DFT results

- Sc3Ir3SnP2 in P-6: r2SCAN meta-GGA magnetic moment per atom 0.0 μB per atom
- caesium hexachloromolybdate(IV) in I4/mmm: time-dependent LDA position of the main maximum of −Im(1/ε) in TD-DFT 22.8 eV
- ordered ScHf1.5Ti3.5N6 in P4/mmm: r2SCAN meta-GGA lowest plasma energy Ep over electric-field directions 5.23 eV, solar absorption efficiency of a flat surface 27 %, localized surface plasmon resonance quality factor −ε1/ε2 at 633 nm 3.07, reflectivity at 633 nm 82 %, difference in reflectivity between polarization directions at a wavelength of 633 nm 9 points, ωp,mid/ωp,max (principal values) 1
- Ca7Ni2Si in P-6m2: r2SCAN meta-GGA computed electronic band gap 0.0 eV
- SrPbI4 in P2/c: r2SCAN meta-GGA optical dielectric constant calculated with r2SCAN 4.75
- LiSH in Cc: r2SCAN meta-GGA magnetic moment per atom 0.0 μB per atom
- K2PbH2S3 in C2: r2SCAN meta-GGA formation energy -0.8 eV atom⁻¹
- Ca2ZnP2 in Ibam: r2SCAN meta-GGA formation energy -1.1 eV atom⁻¹
- BaSi2As2 in P42mc: r2SCAN meta-GGA ρ_calc 4.51 g cm⁻³, cohesion energy 4.07 eV atom⁻¹
- Na2Sr3 in P63/mmc: r2SCAN meta-GGA formation energy 0.0 eV atom⁻¹
- LiZn2BO4 in Pnma: r2SCAN meta-GGA V/N 10 Å³/atom
- Cs2SrSiO4 in P21/m: DFT (PBEsol) formation energy -2.5 eV atom⁻¹
- NiPt4GaAs in P4/mmm: a learned potential, which relaxed it where DFT didn't MLIP-optimized volume 14.75 Å³/atom, energy of formation from structural optimisation using only a machine-learning force field -0.387 eV atom⁻¹, MLIP E_hull (MLIP-relaxed structure) 46 meV atom⁻¹
- Ti2Se2S in Immm, wavelength: 633, thickness: 200: PBEsol, from the optical spectrum Drude plasma frequency 3.99 eV
- double perovskite Ba2ScTaO6 in Fm-3m: r2SCAN, of the electrons alone, at long wavelengths refractive index 2.134, linear birefringence 0.000
- Tl4SiS4 in Cc: HSE06 hybrid DFT computed Eg (direct) 2.68 eV, computed SOC-corrected band gap 2.20 eV; vs experiment: Tl4SiS4 (phase not stated): band gap 2.2 eV
- Hg2SnSe4 in I-42m: HSE06 hybrid DFT computed Eg (direct) 1.19 eV, ρ_calc 6.54 g cm⁻³; vs experiment: Hg2SnSe4 (thiogallate (defect chalcopyrite), I-4): density 7.03 g/cm³
- perovskite-type rubidium niobate in Amm2: HSE06 hybrid DFT computed Eg (direct) 4.99 eV, ρ_calc 5.41 g cm⁻³, E_compound − E_competing phases 72 meV atom⁻¹
- KBaTaO4 in I4mm: DD-r2SCANH with spin-orbit coupling computed electronic band gap 4.6 eV
- RbAuBr2Cl in C2/m: an independent-particle absorption spectrum (r2SCAN+rVV10, shifted to HSE06's gap) theoretical maximum solar cell efficiency for a film 50 nm thick 19.4 %, birefringence Δn at 589 nm 0.744, n(589 nm) 1.43, computed blueshift of the optical absorption onset from the electronic band gap 0.09 eV
- SmMgCuAs2 in P3m1: r2SCAN meta-GGA formation energy -1.0 eV atom⁻¹
- NbNi6Sb in P-6m2: DFT (PBEsol) ρ(300 K) 37 μΩ-cm
- ordered In0.5Al0.5Sb in R3m: r2SCAN+rVV10 with independent particles and r2SCAN+rVV10's gap, where absorption reaches 1 per μm photon energy at which the absorption coefficient reaches 1 μm⁻¹ 1.09 eV
- ZrSnS3 in Pnma: r2SCAN+rVV10 heaviest directional mass among electrons and holes 11.4 m_e
- Bi4HgSe7 in C2/m: r2SCAN+rVV10 magnetic moment per atom 0.0 μB per atom
- bismuthyl iodate in Pca21: HSE06 hybrid DFT computed Eg (direct) 3.92 eV, computed SOC-corrected band gap 3.37 eV; vs experiment: optical gap 3.17 eV (powder, indirect, hydrothermal 72 h, 52 nm crystallites, diffuse reflectance Tauc plot)
- molybdenum dioxydifluoride in Cmcm: r2SCAN+rVV10 magnetic moment per atom 0.0 μB per atom
- half-Heusler TaRuSb: DFT (PBEsol) PBEsol-BTE average phonon linewidth normalized by frequency at 300 K 0.5 %, lowest directional κL at 300 K from the PBEsol phonon Boltzmann transport equation 21.96 W/mK, ratio of highest to lowest directional lattice thermal conductivity at 300 K from the Boltzmann transport equation with PBEsol 1.00, κL in the highest-conductivity direction (BTE, PBEsol, 300 K) 21.96 W/mK, Λ50 (PBEsol phonon BTE, 300 K) 63.4 nm, average lattice thermal conductivity of the isotopically pure crystal at 300 K (BTE, PBEsol) 22.24 W/mK
- orthorhombic tin difluoride: r2SCAN+rVV10 formation energy -2.4 eV atom⁻¹; vs experiment: SnF2 (C2/c): formation enthalpy -648.5 kJ/mol (298.15 K)
- Li2GeWO6 in P312: r2SCAN meta-GGA ρ_calc 6.91 g cm⁻³, cohesion energy 5.33 eV atom⁻¹
- NdAlO3 in R-3c: r2SCAN meta-GGA (remark: without LO-TO splitting) top zone-centre optical mode 774 cm^-1
- marcasite-type nickel diarsenide: r2SCAN+rVV10 magnetic moment per atom 0.0 μB per atom